First-principles data

BaCuSi2P3 in P2_1/m
functional: TASK
theoretical band gap: 1.0 eV